Computed values

Compound & Symmetry & System & Method & Remark & Result \\
\hline
Cd6SSeTe4 & P3m1 & - & vdW-DF-cx & doubtful: it includes the strain energy of another functional's geometry & formation enthalpy -0.32 eV/atom \\
Mo3SSe3Te2 & P3m1 & - & HSE12s & - & calculated band gap 0.00 eV \\
Zn2CuAl & Cmmm & - & r²SCAN & - & electron-phonon coupling constant λ 0.385; electron mean free path λ (300 K) 14.49 nm \\
barium zinc silicide BaZnSi$_3$ & I4mm & - & GGA-PBEsol & without LO-TO splitting & highest-frequency Γ mode without LO–TO splitting 331 cm^-1 \\
LaFBrI & R3m & - & SevenNet-l3i5+D3(BJ) (machine-learned potential) & - & B$_0$ 24 GPa \\
RbTlTeSe$_4$ & Cm & - & r²SCAN & doubtful & directional harmonic mean hole mass ⟨1/m$_h$*⟩⁻¹ 0.774 mₑ \\
silver sodium indium bromide Ag$_2$NaInBr$_4$ & P2/m & - & r²SCAN & doubtful & directional harmonic mean hole mass ⟨1/m$_h$*⟩⁻¹ 0.514 mₑ \\
HfTiSe2Te2 & P2/m & - & rVV10 & - & N(E) within ~0.2 eV of E$_F$ 0.314 states/eV per atom; G$_H$ 19.29 GPa; E$_{Hill}$ 48.25 GPa; Voigt-Reuss-Hill Poisson ratio ν$_{VRH}$ 0.251 \\
titanium molybdenum nitride TiMoN & P4/nmm & - & optB88-vdW & - & cell volume per atom 12.0 Å³/atom \\
Si$_7$C & Amm2 & - & MACE-MPA-0 (machine-learned potential) & - & cell volume per atom 17.7 Å³/atom \\
Sc$_2$SiS & R-3m & - & HSE & - & N(E) within ~0.2 eV of E$_F$ 0.190 states/eV per atom; ⟨v$_F$⟩ 6.067 10⁵ m/s; G$_H$ 49.78 GPa; E$_{Hill}$ 124.8 GPa; elastic stiffness c11 132.4 GPa; elastic stiffness c12 55.29 GPa \\
Cd$_2$Si$_2$PSbAs$_2$ & C2 & - & GGA-PBEsol & - & cell volume per atom 24.3 Å³/atom \\
CdZn5S3Se3 & P3m1 & - & PET-OMat-S (machine-learned potential) & - & formation enthalpy -0.72 eV/atom \\
Hf3SSe2Te3 & P3m1 & - & rev-vdW-DF2 & doubtful: it includes the strain energy of another functional's geometry & formation enthalpy -1.15 eV/atom \\
CaClI & C2/m & under uniaxial strain of -3% in the [001] direction & HSE06+D3 & - & cell volume per atom 35.3 Å³/atom \\
SrMgTe2 & R-3m & - & PET-OMAD-S (machine-learned potential) & - & G$_H$ 23.38 GPa; E$_{Hill}$ 58.88 GPa; elastic stiffness c11 68.43 GPa; elastic stiffness c12 24.16 GPa; elastic stiffness c13 27.72 GPa; elastic stiffness c33 70.66 GPa \\
CuAg2C3N3S3 & Cm & +1.2% biaxial strain in the (001) plane & PET-OMAD-S (machine-learned potential) & - & energy relative to the unstrained structure 0.933 meV per atom; half-trace of the in-plane stress tensor (compression negative) 0.598 GPa \\
Cd3Zn2Se4Te & Cm & - & PET-MAD-S 1.6 (machine-learned potential) & - & min. optical phonon freq. at Γ (imag. as negative) 38.40 cm^-1 \\
ZrMoSi6 & P4/mmm & - & DFT-LDA & doubtful: it includes the strain energy of another functional's geometry & formation enthalpy -0.05 eV/atom \\
NbIrCo intermetallic & P6$_3$/mmc & under uniaxial strain of +3.6% in the [11-20] direction & HSE & - & N(E) within ~0.2 eV of E$_F$ 0.513 states/eV per atom; energy relative to the unstrained structure 19.53 meV per atom; uniaxial normal stress (compression negative) 12.84 GPa \\
strontium oxide SrO$_3$ & Aea2 & external pressure of 10 GPa & r²SCAN & - & longest center-to-vertex distance in the Sr coordination polyhedron 3.294 Å; volume change -11.54 % \\
Sr3NF3 & P21/m & - & HSE & - & ρ 4.227 g/cm3; average nearest-neighbor distance 2.495 Å; cell length a 7.108 Å; cell length b 3.800 Å; unit-cell edge length c 9.914 Å; conventional unit-cell parameter β 101.6 deg \\
InBNP & P3m1 & external pressure of 10 GPa & HSE & - & volume change -6.018 % \\
Sc$_2$Se$_2$Te & Immm & - & GGA-PBEsol & - & min. optical phonon freq. at Γ (imag. as negative) 48.09 cm^-1 \\